crystal, space group, system, method, remark, result
amorphous phase of In-Ga-Zn-O with 10:1:1 cation stoichiometry, -, "In atom (bonded to 5 O; to 6 O without the defect; 2.18 Å from the defect) at an O vacancy (charge 0; the missing O was bonded to 3 In and 1 Ga; nearest metals Ga at 1.5 Å, In at 2.2 Å, In at 2.2 Å, In at 2.8 Å and In at 3.6 Å)", r²SCAN, "such values missed their lab check, which had only other elements; a learned potential made the glass; the structure isn't a minimum in HSE06; includes a lasting rearrangement of the glass", quadrupole coupling constant C_Q of ¹¹⁵In -202 MHz; quadrupole asymmetry parameter η 0.88
rock-salt MgO, -, "Ni on the Mg site (Ni_{Mg}), μ_tot(q = +2) = 0 μB, μ_tot(q = +1) = 1 μB", r²SCAN + one-dimensional multiphonon theory with HSE06 coupling, "other routes probably dominate; depends on where the coupling is taken; such values missed their lab check badly, and real capture can be far faster", "direct multiphonon hole capture cross-section at room temperature, charge state +1 3.8e-24 cm²"
CO loss from Ir(CH2CHCH2)(CO)3* to give Ir(CH2CHCH2)(CO)2* and CO* on Ir(111) with a pre-existing adlayer of 5.6 CO per nm², -, slab cell with a surface area of 1.61 nm², r²SCAN+rVV10//rev-vdW-DF2, "the same calculation in rev-vdW-DF2 missed its lab check on clean surfaces' barriers; the barrier may be far too high, as the path may not begin at the reactant's lowest pose", transition-state energy referenced to the vapor-phase reactant -3.08 eV
wurtzite BeO, P63mc, "vacancy-H pair (V_{Be}–H_{i}), charge 0, C1 symmetry, atom: the defect's H, with 1 O as neighbours", r²SCAN, a nearby empty level may soften the modes too much, largest principal self-force constant with all other atoms frozen 39.5 eV/Å²; middle eigenvalue of the on-site force-constant matrix with all other atoms held fixed 3.74 eV/Å²; minimum principal value of the onsite force-constant tensor Φii (all other atoms clamped) 2.45 eV/Å²
clean InAs(110) surface, -, "Cl atom (in Cl3Hf; bonded to Hf; Cl-Hf 2.33 Å; one of 2 alike) of the adsorbed product of the step HfCl4 → HfCl3* + Cl*, 0.64 nm⁻² coverage", PBEsol ΔSCF on r²SCAN+rVV10 geometries, not checked against measurements; the product may have lower forms, Cl 2p3/2 XPS chemical shift referenced to the Cl atom bonded to Hf in the free HfCl4 molecule -1.57 eV
interstitial-type O defect near the interface of a monoclinic HfO2(001) layer on non-crystalline SiO2, -, "0.1 Å into the monoclinic HfO2 from interface 1, bonded to 1 O at charge +2, bonded to 2 Si at charge -2, Fermi level at the VBM of monoclinic HfO2, against O2 molecules", HSE06, one site in one model; includes a wider rearrangement of the stack; not converged with the cell's size; its depth differs with its charge; not checked against measurements, "formation energy, charge state -2 5.18 eV"
Σ11 (113)[1-10] symmetric tilt grain boundary in fcc Cu, -, "0 K tensile test along the boundary normal without Poisson contraction, 22-site bicrystal, smallest width 2.5 Å, boundary separation 12 Å, cutoff energy 450 eV, strain referenced to the pristine bicrystal length, tensile positive", PBEsol, not fully relaxed, normal stress at 27% strain 15.6 GPa; normal stress at 30% strain 16.4 GPa
amorphous In-Ga-Zn oxide (In:Ga:Zn = 1:4:1), -, "O atom (bonded to 2 Ga and 1 Zn; 2.54 Å from the defect) at an O vacancy holding two H (charge 0; as two H on metals; the missing O was bonded to 3 Ga and 1 Zn; nearest metals Ga at 1.7 Å, Ga at 2.0 Å, Ga at 2.4 Å, Zn at 2.7 Å and Ga at 3.5 Å)", LAK on r²SCAN geometries, such values missed their lab check; a learned potential made the glass, oxygen-17 quadrupolar coupling C_Q 5.41 MHz
"SiH2I2(ads) → SiHI2(ads) + H(ads) on Si-terminated tetragonal WSi2(112), CH3-precovered at 4.8 nm⁻²", -, slab cell with a surface area of 1.24 nm², RPBE//rev-vdW-DF2, "the surface itself rearranges; the layer rearranges into a higher form than its reference, and a lower one may exist; it binds differently on the clean surface", "change in apparent activation energy relative to the clean surface, both measured from the gas phase 1.81 eV"
amorphous ZrO2 on amorphous Al2O3, -, O atom (bonded to 3 Zr at 2.12 to 2.25 Å; 2.8 Å from the defect's centre; 4.2 Å into the amorphous ZrO2 from the interface) at an O vacancy (charge 0; 5.5 Å into the amorphous ZrO2 from the interface) in a stack, HSE06, one small model of the interface, IAO atomic charge of oxygen in the electronic ground state -0.87 e
PF adsorbed on the Co/Si-terminated CoSi2(110) surface, -, -, rev-vdW-DF2, -, net adsorbate charge (Bader partitioning of the electron density) -0.50 e; work function shift on adsorption at 1 adsorbate per 1.21 nm² 0.15 eV; highest unscaled harmonic adsorbate frequency ω_max 735 1/cm
Ta grain-boundary diffusion in the (10-12)[1-210] symmetric tilt GB of HCP Ru, -, -, RPBE, the same calculation in r2SCAN missed its lab check, migration energy of the Ta–vacancy pair on Ru sites along [1-210] 2.27 eV; migration energy of the Ta–vacancy pair on Ru sites along [10-1-1] 2.79 eV